Calculated properties

At the scalar-relativistic r²SCAN level, a single gas-phase pair of neutral Ga and Te atoms (lowest-energy state found, zero impact parameter, as a function of c.m. collision energy) (remark: not checked against measurements) shows a distance of closest approach at 1 eV of 1.853 Å, a distance of closest approach at 3 eV of 1.774 Å, a distance of closest approach at 10 eV of 1.609 Å, a distance of closest approach at 30 eV of 1.389 Å, a distance of closest approach at 100 eV of 1.119 Å and a distance of closest approach at 300 eV of 0.889 Å.